Computed values

crystal, space group, system, method, remark, result
gas-phase protolysis Ru(Me-amd)2(CO)2 + CH3CH(CH3)OH → Ru(CH3CH(CH3)O)(Me-amd)(CO)2 + HMe-amd, -, "HMe-amd: N,N'-dimethylacetamidine, Me-amd: N,N'-dimethylacetamidinate", ωB97X-D3(BJ), -, entropy of the singlet transition state relative to the separated reactants at 298 K and 1 bar -212.6 J/(mol K); vibrational zero-point component of Δ‡H on the singlet PES referenced to the separated reactants 7.3 kJ/mol
Ge, -, "iridium substitutional, charge state -1, free-carrier scattering neglected, defect concentration 1 × 10²⁰ cm⁻³", PBEsol (partly with r2SCAN force constants) + T-matrix and Boltzmann transport, "the same calculation in r2SCAN missed its lab check on dopants that give free carriers; rough, as its electronic state depends on the k-points; the host's gap nearly or wholly closes in this functional; the force constants are rough; sensitive to a small gap between the defect's levels", mean phonon scattering rate at 0.5 THz due solely to defect-induced IFC changes 6.0 ns⁻¹; mean phonon scattering rate at 1 THz due solely to defect-induced IFC changes 76 ns⁻¹; mean phonon scattering rate at 1.5 THz due solely to defect-induced IFC changes 24 ns⁻¹; mean phonon scattering rate at 2 THz due solely to defect-induced IFC changes 59 ns⁻¹; mean phonon scattering rate at 3 THz due solely to defect-induced IFC changes 58 ns⁻¹; mean phonon scattering rate at 4 THz due solely to defect-induced IFC changes 8.2 ns⁻¹
O segregant at the Σ3 (111)[1-10] STGB in bcc Ta, -, area per solute atom of 0.76 nm², GGA-PBEsol, only its sign in r2SCAN was checked against measurements, "ΔW_sep per solute atom (Rice-Wang), solute at the most stable site of either fracture surface, negative for embrittlement -0.55 eV"
"fluorinated monoclinic HfO2(-111), with 18.3 F per nm², after adding 3.1 HF per nm²", -, "one impact of a neutral 25 eV Ar atom, incident along the surface normal, on a trajectory passing 1.60 Å from the F atom 2.5 Å below the top and 0.76 Å from the F atom 3.6 Å below the top, substrate at 0 K, depth measured down from the topmost host atom, negative above it", r2SCAN molecular dynamics, "one trajectory, not a mean", r(projectile–nearest atom) at t = 1.2 fs 3.38 Å; r(projectile–nearest atom) at t = 7.1 fs 2.96 Å; r(projectile–nearest atom) at t = 13 fs 2.65 Å; r(projectile–nearest atom) at t = 18.9 fs 2.48 Å; r(projectile–nearest atom) at t = 24.9 fs 2.50 Å; r(projectile–nearest atom) at t = 30.8 fs 2.38 Å
the aqueous cleavage of the Si-Si bond of Si(SiH3)F2-SiH3 (a cluster model of silicon) by HF2⁻, -, "6 further explicit waters, etchant at 1 mol/L, associative path", ωB97M-V/SMD//B3LYP-D4, this method missed its lab check, "electronic energy ΔE of the prereaction complex referenced to the free reactants -38.0 kJ/mol; relative electronic energy of TS1 (Si–F bond forming, separated reactants = 0) -25.1 kJ/mol; electronic energy of adduct IM1 with respect to the separated reactants -51.9 kJ/mol; electronic energy of transition state 2 with respect to the isolated reactants, Si-F formation and H transfer -26.2 kJ/mol; electronic energy change on forming the second intermediate (an adduct) from the isolated reactants -49.0 kJ/mol; electronic energy of the third intermediate, bond-cleaved species carrying a new group on the central atom, measured from the separated reactants -29.5 kJ/mol"
near-interface V_O in the nitrided-SiO2-on-Si(001) system, -, "a-SiO2 side, 5.4 Å from interface 1, site with 2 Si nearest neighbors", HISS, one site in one model; shallow levels aren't counted, q for all EF within the Si band gap 0.00 e
the reaction Rh(acac)(CO)2* → Rh(acac)(CO)* + CO* on Rh(211) precovered with 11.2 B per nm², -, "1.78 nm² cell, acac: acetylacetonate", RPBE//rev-vdW-DF2, the surface itself rearranges, "ETS − EIS, with the adsorbed reactant as initial state 0.16 eV; apparent activation energy relative to the gas-phase reactant -1.02 eV"
amorphous SiO2 with a surface fluorine density of 4.1 nm⁻², -, "N atom (bonded to 2 C and Hf; one of 3 alike) of intact adsorbed Hf(NEt2)4, areal coverage of 0.69 per square nanometer", r2SCAN on r2SCAN+rVV10 geometries, "one small patch, and a learned potential made the glass; the surface is metastable, as it has a lower form", "Bader charge on N in the ground state -1.26 e; Bader charge on core-ionised N, counting the hole's positive charge -1.19 e; extra electrons in the adsorbate's Bader volumes with the core hole relative to the ground state (overestimate of charge transfer) 0.07; initial-state N 1s CLS range over like atoms (max − min) 0.29 eV"
HF2⁻ attack on a Si(OH)3-N(CH3)SiH3 cluster representing SiCN with Si–N bond rupture in aqueous medium, -, "microsolvated by 3 extra waters, 1 mol/L etchant, associative route", ωB97M-V/SMD//B3LYP-D4, this method missed its lab check, "electronic energy ΔE of the prereaction complex referenced to the free reactants -58.5 kJ/mol; relative electronic energy of TS1 (Si–F bond forming, separated reactants = 0) -28.0 kJ/mol; electronic energy of the intermediate adduct with respect to the isolated reactants -95.0 kJ/mol; ΔE_elec of the Si–N bond-breaking transition state TS2 vs. separated reactants -79.7 kJ/mol; ΔEel(separated reactants → product complex) -111.2 kJ/mol"
free pair of neutral technetium and rhenium atoms, -, "head-on impact, CM-frame energies, lowest electronic state obtained", scalar-relativistic LDA, not checked against measurements, closest-approach distance at 300 eV 0.940 Å; closest-approach distance at 1000 eV 0.716 Å; closest-approach distance at 3000 eV 0.527 Å
"adsorbed cyclo[C(CH3)(SiCl3)CHCHCHCH] → adsorbed methylcyclopentadienyl + adsorbed SiCl3 on HfSi(210), Si-terminated, axes b < c < a", -, -, harmonic transition-state theory on RPBE//rev-vdW-DF2, "the reactant is unbound in this method, so this means little", base-10 logarithm of the forward reaction rate constant in s⁻¹ at 200 °C 1.7; base-10 logarithm of the forward reaction rate constant in s⁻¹ at 300 °C 3.8; base-10 logarithm of the forward reaction rate constant in s⁻¹ at 400 °C 5.3
cubic InAl3As4, P-43m, "tantalum substituting for indium, ordered alloy", r2SCAN with HSE06 band edges, -, highest stable defect charge state 2 e; minimum stable charge state 0.00 e
"Si(100)-(2×1), with one Cl on each dimer atom", -, "C atom (in CH3; bonded to 3 H, and to Si of the surface) of reacted ZnMe2 (split into CH3ClZn (with Cl from the slab, with no bond to the surface) and CH3 (on Si)), coverage 0.85 per nm²", HSE06 ΔSCF on r2SCAN+rVV10 geometries, not checked against measurements; other products may be lower, core-level C 1s binding-energy shift (relative to C bonded to 3 H and Zn in gaseous ZnMe2) -0.26 eV
NbSi2, P6222, Hf on Nb's site, r²SCAN, not checked against measurements, "Hf impurity formation energy, referenced to bulk Hf and bulk Nb 0.21 eV"
gaseous InMe2(acac), -, name: (acetylacetonato)dimethylindium, G0W0@ωB97X-D3(BJ)//ωB97X-D3(BJ), -, "negative of the energy of occupied level 1 relative to vacuum, counted from the highest, degenerate levels grouped 8.6 eV"
C vacancy with added 2 H near the interface of nitrided SiO2 on the polar faces of 4H-SiC, -, "3.8 Å into 4H-SiC from interface 1, Si face (0001) of 4H-SiC against nitrided SiO2", HSE, one site in one model; a metastable level; this method missed its lab check, thermodynamic transition level ε(0/-1) relative to the 4H-SiC valence band maximum 2.99 eV; thermodynamic transition level ε(-1/-2) relative to the 4H-SiC valence band maximum 2.94 eV
reaction Pt(CO)* → Pt* + CO* on Si-terminated PtSi(011) (axes b < a < c) precovered with 5.1 Cl per nm², -, 1.58 nm² of surface per periodic cell, harmonic transition-state theory on rev-vdW-DF2, this method missed its lab check on clean surfaces' barriers; the surface itself rearranges, "base-10 logarithm of the forward reaction rate constant in s⁻¹ at 200 °C -3.5; base-10 logarithm of the forward reaction rate constant in s⁻¹ at 300 °C -0.9; base-10 logarithm of the forward reaction rate constant in s⁻¹ at 400 °C 1.0; log₁₀(k_−1/s⁻¹), reverse step, per site with θ = 1 for each reacting adsorbate, T = 300 °C 11.7"
ZrSi2, Cmcm, "Cu migration by the vacancy mechanism, on Zr's site, paired with a vacancy of Zr, axes c < a < b", PBEsol on r2SCAN geometries, not checked against measurements; activation energies built on it missed their lab check, "migration barrier Em (∥ [100]) 3.35 eV; upper bound on Em for in-plane migration in (010) 3.72 eV; upper bound on the barrier to 3D long-range migration, Em 5.45 eV; highest saddle-point energy for solute jumps, relative to the most stable solute–vacancy pair 3.35 eV"
the reaction CCHCH2CHCCHCH2CO* + O* → CCHCH2CHCCHCHCO* + OH* on Pt(111), -, -, harmonic transition-state theory on RPBE//rev-vdW-DF2, -, "200 °C forward rate constant per site at unit coverages, log10(k/s⁻¹) 1.5; 300 °C forward rate constant per site at unit coverages, log10(k/s⁻¹) 3.6; 400 °C forward rate constant per site at unit coverages, log10(k/s⁻¹) 5.0; log₁₀(k_−1/s⁻¹), reverse step, per site with θ = 1 for each reacting adsorbate, T = 300 °C 2.1"
cubic SrO, Fm-3m, "cleavage along the (110) plane, stepped cut, 5.16 × 7.30 Å cell", r2SCAN+rVV10 on r2SCAN geometries, not checked against measurements, "relaxed cleavage energy (sum over both faces, most stable structure found in r2SCAN) 2.27 J/m2"
As dangling bond (backed by two Ga) with S in place of the As near the interface of Al2O3 on As-terminated GaAs(001), -, "distance from interface 1 0.7 Å, within GaAs, upper (001) face ending in As and adjoining Al2O3", HSE, one site in one model, "total spin magnetization in charge state +1 1 Bohr magnetons; d_min of the S atom (bond to Ga, q = +1) 2.286 Å; IAO atomic charge of S for the defect in charge state +1 -0.40 e; maximum on-site spin moment from Hirshfeld partitioning, on As, charge state +1 0.67 Bohr magnetons"
rutile TiO2, P42/mnm, "Ga on Ti's site next to a vacancy of O, charge 0, spin 1/2, about C1 symmetry, nucleus: Ti with 6 O at 1.84 to 2.06 Å, 2.82 Å from the atom with the most spin", r2SCAN on HSE06 geometries, "hardly checked against measurements for such a metal; the defect's images may have set the spin's place; the orbital term is left out, and may be large; in a test radical the isotropic part was over 25% off the all-electron value", A_dip(⁴⁷Ti) (A∥ = A_iso + 2A_dip) -1.61 MHz
gas-phase dissociative ionization e⁻ + NbF5(PMe3) → NbF4(PMe3)⁺ + F + 2 e⁻, -, -, PBE0-D3(BJ)//ωB97X-D3(BJ), not checked against measurements, thermochemical threshold at 0 K 11.79 eV
Cl on O's site in amorphous InGaZnO4 of low density (5.24 g/cm³), -, "at an O site originally bonded to Ga at 1.82 Å, In at 2.15 Å, In at 2.19 Å", DD-PBE0, a learned potential made the glass; not checked against measurements; one site in one model, "Fermi level, counted upwards from the conduction band minimum, at which the ion takes two electrons and parts into a neutral O vacancy and a distant ion (charge +1) -0.14 eV"